Calculated properties

According to DFT-r2SCAN, CaSrTi2O6 (Pmm2) (remark: doubtful) has a hole effective mass (harmonic mean over directions) of 1.339 m_e.
At the mBJ level, MgZn6O7 (Imm2) shows a hole effective mass (harmonic mean over directions) of 1.112 m_e.
At the DFT-PBEsol level, beta-quartz germanium dioxide (remark: doubtful) shows a hole effective mass (harmonic mean over directions) of 3.425 m_e.
At the DFT-PBEsol level, In2GaAl3N6 (P3m1) shows a hole effective mass (harmonic mean over directions) of 0.639 m_e.
At the DFT-r2SCAN level, Lu4Ti3O12 (R-3) shows a hole effective mass (harmonic mean over directions) of 0.966 m_e.
At the DFT-PBE level, yavapaiite-type BaGeP2O8 (-1% strain applied along the [100] axis) (remark: doubtful) shows a hole effective mass (harmonic mean over directions) of 2.240 m_e.
At the DFT (LDA) level, ordered SnSe0.25S0.75 (Pm) shows a hole effective mass (harmonic mean over directions) of 0.317 m_e.
According to DFT-r2SCAN, zinc-blende GaN (F-43m) (at 3 GPa) has a hole effective mass (harmonic mean over directions) of 0.386 m_e. Measurements on GaN (P63mc) at ambient pressure find a hole mass of 0.6 m_e (density-of-states).
At the DFT-r2SCAN level, orthorhombic lanthanum lutetium oxide shows a hole effective mass (harmonic mean over directions) of 1.094 m_e.
According to DFT-PBEsol, LiHNb2O6 (R3) has a hole effective mass (harmonic mean over directions) of 1.762 m_e.
According to LAK, In6AlP5As2 (R3m) (+3% equibiaxial strain in (0001), other strain components zero) has a hole effective mass (harmonic mean over directions) of 0.220 m_e.
According to MS2, CoAlO3 (R-3) (at p = 3 GPa) (remark: doubtful) has a hole effective mass (harmonic mean over directions) of 3.820 m_e.
At the SCAN level, KScHf2O6 (Amm2) shows a hole effective mass (harmonic mean over directions) of 1.757 m_e.
At the DFT (LDA) level, Ca2Mg4PBi3 (Cm) shows a hole effective mass (harmonic mean over directions) of 0.140 m_e.
At the DFT-PBEsol level, CdSnO3 (C2/m) (-0.8% biaxial strain in the (100) plane) (remark: doubtful) shows a hole effective mass (harmonic mean over directions) of 1.164 m_e.
At the DFT (LDA) level, thallium(III) arsenate (I-4) (remark: doubtful: it relaxed to a cell whose proportions differ from the given one's by over 8%) shows a hole effective mass (harmonic mean over directions) of 2.935 m_e.
At the BLYP level, YTaO4 (P-4m2) shows a hole effective mass (harmonic mean over directions) of 1.343 m_e.
At the DFT-PBEsol level, In2VPO8 (Amm2) (+2.4% biaxial strain in the (001) plane) shows a hole effective mass (harmonic mean over directions) of 1.622 m_e, an energy relative to the unstrained structure of 8.403 meV atom⁻¹ and a mean in-plane stress σ_∥ (positive = tensile) of 4.486 GPa.
According to DFT-PBEsol, 2H delafossite copper indium oxide (+1.6% (11-20) biaxial strain) (remark: doubtful: the gap is so narrow that the bands may be inverted) has a hole effective mass (harmonic mean over directions) of 2.598 m_e.
According to PBEsol+SOC, antifluorite potassium selenide (+3% equibiaxial strain in (001), other strain components zero) (remark: doubtful) has a hole effective mass (harmonic mean over directions) of 2.904 m_e.
According to DFT-r2SCAN, KBiO2 (R-3m) (at p = 7.5 GPa) (remark: doubtful) has a hole effective mass (harmonic mean over directions) of 1.995 m_e.
At the PBE+D3(BJ) level, hafnium tetrachloride (P2/c) (-2% strain applied along the [001] axis) (remark: doubtful) shows a hole effective mass (harmonic mean over directions) of 1.732 m_e.
At the vdW-DF-C09 level, open-framework Si (Si24) (Cmcm) (-3.6% uniaxial strain along [010], other dimensions held) (remark: doubtful: the gap is so narrow that the bands may be inverted) shows a hole effective mass (harmonic mean over directions) of 0.292 m_e. Experimentally, unstrained Si (Fd-3m) has a hole mass of 0.49 m_e (300 K).
At the RPBE level, MoO3 (Pna21) (+1.5% shear strain between [001] and [010]) (remark: doubtful) shows a hole effective mass (harmonic mean over directions) of 3.530 m_e.